DFT results

We ran r2SCAN+U on Ba₄Cu₃O₆Se in Im-3m, #229 and found that its density is 6.26 g/cm³.
When the (1 0 -1) facet of CaO₂ (calcium oxide) in C2/c, #15 is calculated with r2SCAN, the surface energy is 0.6 J/m2.